DFT results

crystal; space group; theory; result
Sc3InO6; R-3; DFT-r2SCAN; static k value 14.3
Ta2TiAlN2; P4/nmm; DFT-PBEsol; E_f -0.76 eV atom⁻¹